DFT results

formula	space group	theory	remark	formation energy referenced to the Cm phases of BiGaO3 and SbGaO3 [meV atom⁻¹]
BiGa2O6Sb	Cm, no. 8	DFT-HSE06	doubtful: the cell and its end members may not have kept one structure	6.124